DFT results

At the r2SCAN+rVV10 level, the ligand transfer F* + Hhfac → hfac* + HF, which hands hfac to a top Al atom (originally bonded to 3 O and 3 F) on F-terminated α-Al2O3(0001) (15.3 F/nm²) (periodic surface cell, 1.37 nm² in area) (remark: the ligand ends on another atom) shows a O-Al distance in the product between the atoms that were meant to bond of 3.17 Å.